Calculated properties

Task: estimate the r2SCAN+rVV10 result for SrZrSe3 in Pnma.
Answer: electron mass (along b) 0.30 m_e, electron mass (along a) 0.84 m_e and electron mass (along c) 1.5 m_e

Q: What does r²SCAN give for Rb2GeCl2F4 in C2/m?
A: The electron mass (at 16° from a) is 0.58 m_e, the electron mass (along b) is 0.93 m_e and the electron mass (at 16° from the normal to the ab plane) is 0.95 m_e.

Task: estimate the r²SCAN result for Li2Ti2O5 in C2/m.
Answer: electron mass (along b) 1.3 m_e, electron mass (at 2° from a) 2.8 m_e and electron mass (at 2° from the normal to the ab plane) 25 m_e

Task: estimate the r2SCAN+rVV10 result for C22H24La2O16 in P-1.
Answer: electron mass (along a) 4.1 m_e and electron mass (at 11° from the normal to the ab plane) 40 m_e

Q: What does r²SCAN give for Mg2ZnCrN4 in I-42m?
A: The electron mass (in the ab plane) is 0.66 m_e and the electron mass (along c) is 4.4 m_e.

Q: What does r2SCAN+U give for K3CaCr2O8H in C2/m?
A: The electron mass (along a) is 5.7 m_e and the electron mass (along b) is 13 m_e.

Task: estimate the r²SCAN result for Cu4HfSe4 in I-42m.
Answer: electron mass (in the ab plane) 0.27 m_e and electron mass (along c) 0.69 m_e

Task: estimate the r2SCAN+rVV10 result for K4HoAc3S8 in R-3m.
Answer: electron mass (in the ab plane) 0.55 m_e and electron mass (along c) 0.87 m_e

Q: What does r²SCAN give for La3AlVS7 in P6_3?
A: The electron mass (in the ab plane) is 20 m_e and the electron mass (along c) is 2.3 m_e.

Q: What does r2SCAN+rVV10 give for Sr2P7Cl in C2/c?
A: The electron mass (at 5° from c) is 2.9 m_e, the electron mass (at 5° from the normal to the bc plane) is 8.7 m_e and the electron mass (along b) is 10 m_e.

Q: What does r²SCAN give for Li4PdIrO6 in C2?
A: The electron mass (at 2° from a) is 4.3 m_e, the electron mass (along b) is 6.4 m_e and the electron mass (at 2° from the normal to the ab plane) is 18 m_e.

Q: What does r²SCAN give for 2H-SiC in P6_3mc?
A: The electron mass (in the ab plane) is 0.43 m_e and the electron mass (along c) is 0.26 m_e.
Experimentally, SiC (4H, P63mc) has an electron mass of 0.42 m_e (in the basal plane, 298 K) and an electron mass of 0.29 m_e (along c, axially averaged analysis, ODCR).

Q: What does r2SCAN+rVV10 give for Cs2Sr2BiSb in P4mm?
A: The electron mass (in the ab plane) is 0.21 m_e and the electron mass (along c) is 0.26 m_e.

Q: What does r2SCAN+rVV10 give for Sn2Se3 in Cc?
A: The electron mass (at 4° from c) is 0.28 m_e, the electron mass (at 4° from the normal to the bc plane) is 1.5 m_e and the electron mass (along b) is 2.6 m_e.

Task: estimate the r2SCAN+rVV10 result for C16H30NiO6 in P-1.
Answer: electron mass (at 21° from [1−10]) 10 m_e and electron mass (at 30° from [11−1]) 19 m_e

Q: What does r2SCAN+rVV10 give for BeGeSb2 in I-42d?
A: The electron mass (in the ab plane) is 0.25 m_e and the electron mass (along c) is 0.50 m_e.

Task: estimate the r²SCAN result for CaNb(BO3)2 in R-3.
Answer: electron mass (in the ab plane) 9.1 m_e and electron mass (along c) 20 m_e

Q: What does r²SCAN give for Ti3GeO8 in C222?
A: The electron mass (along c) is 0.71 m_e, the electron mass (along a) is 0.71 m_e and the electron mass (along b) is 21 m_e.

Task: estimate the r2SCAN+rVV10 result for CsNpTiS4 in P-1.
Answer: electron mass (at 19° from the normal to the ac plane) 2.9 m_e, electron mass (at 18° from a) 4.4 m_e and electron mass (at 3° from the normal to the ab plane) 8.4 m_e

Q: What does r²SCAN give for RbTl(CO3)2 in C2/c?
A: The electron mass (along b) is 0.46 m_e, the electron mass (at 4° from a) is 0.51 m_e and the electron mass (at 4° from the normal to the ab plane) is 3.2 m_e.

Task: estimate the r²SCAN result for Ca3BCNCl2 in Pnma.
Answer: electron mass (along b) 0.46 m_e, electron mass (along a) 0.80 m_e and electron mass (along c) 1.1 m_e

Task: estimate the r2SCAN+U+rVV10 result for CoC4O4·6H2O in P2_1/c.
Answer: electron mass (along b) 2.6 m_e, electron mass (normal to the ab plane) 3.0 m_e and electron mass (along a) 13 m_e

Q: What does r2SCAN+rVV10 give for C4H6CdO2S4 in C2/c?
A: The electron mass (along b) is 2.3 m_e, the electron mass (along c) is 2.7 m_e and the electron mass (normal to the bc plane) is 16 m_e.

Task: estimate the r2SCAN+rVV10 result for Rb2LiBP2 in C2/m.
Answer: electron mass (at 9° from a) 0.41 m_e, electron mass (at 9° from the normal to the ab plane) 0.89 m_e and electron mass (along b) 1.3 m_e

Q: What does r2SCAN+rVV10 give for Rb3AuO in P63/mmc?
A: The electron mass (in the ab plane) is 0.58 m_e and the electron mass (along c) is 0.83 m_e.

Task: estimate the r²SCAN result for CaSe2O5 in C2/c.
Answer: electron mass (at 7° from [10−1]) 1.7 m_e, electron mass (along b) 3.8 m_e and electron mass (at 11° from [101]) 9.8 m_e

Task: estimate the r2SCAN+rVV10 result for C18H16BrNO4 in P2_1.
Answer: electron mass (along b) 4.7 m_e and electron mass (at 13° from the normal to the bc plane) 30 m_e

Q: What does r2SCAN+U give for bonshtedtite (Na3Fe(CO3)(PO4))?
A: The electron mass (at 19° from the normal to the bc plane) is 1.5 m_e, the electron mass (at 19° from c) is 1.6 m_e and the electron mass (along b) is 1.8 m_e.

Q: What does r²SCAN give for orthorhombic Tb2TiO5?
A: The electron mass (along b) is 1.6 m_e and the electron mass (along c) is 1.8 m_e.

Q: What does r²SCAN give for Li3Mg2BrO6 in C2/m?
A: The electron mass (at 12° from [10−1]) is 2.6 m_e and the electron mass (across that direction) is 1.1 m_e.

Q: What does r2SCAN+rVV10 give for CsTlBr4 in P2_12_12_1?
A: The electron mass (along b) is 0.62 m_e, the electron mass (along a) is 0.84 m_e and the electron mass (along c) is 0.99 m_e.

Task: estimate the r2SCAN+rVV10 result for C13H12N2O4S2 in P-1.
Answer: electron mass (at 3° from a) 13 m_e and electron mass (at 8° from the normal to the ab plane) 30 m_e